Computed values

At the r2SCAN meta-GGA level, the (20-21) surface of KIrS2 (P-3m1) shows a surface energy σ of 0.70 J/m2. At the r2SCAN meta-GGA level, the (112) surface plane of tetragonal SrTa₂O₆ (I4/mmm, no. 139) shows a surface energy σ of 1.41 J/m2.